Calculated properties

## tetragonal titanium hafnium germanide (Ti$_4$HfGe$_3$) (I4/mcm)
PET-OMat-S (machine-learned potential) results
ΔH$_f$: -0.6 eV atom⁻¹

## Y2Cr2CSi2 (C2/m)
optPBE-vdW results
remark: doubtful: it includes the strain energy of another functional's geometry
ΔH$_f$: -0.6 eV atom⁻¹

## monoclinic intermetallic Zr$_5$TiPt$_4$Ni$_2$ (Pm)
r2SCAN results
ΔH$_f$: -0.9 eV atom⁻¹

## GeSb2Se4 (R3m)
r2SCAN+rVV10 results
ΔH$_f$: -0.2 eV atom⁻¹

## trigonal C4 Si1 Ta1 Zr2 (P3m1)
BEEF-vdW results
remark: doubtful: it includes the strain energy of another functional's geometry
ΔH$_f$: -0.1 eV atom⁻¹

## monoclinic Ge1 Se2 Sn2 Te2 (C2/m)
r2SCAN results
ΔH$_f$: -0.2 eV atom⁻¹

## WTi2Si2C5 (R3m)
HSE06 results
remark: doubtful: it includes the strain energy of another functional's geometry
ΔH$_f$: 0.0 eV atom⁻¹

## monoclinic I8 Pd4 Se1 Te3 (Cm)
rev-vdW-DF2 results
ΔH$_f$: -0.5 eV atom⁻¹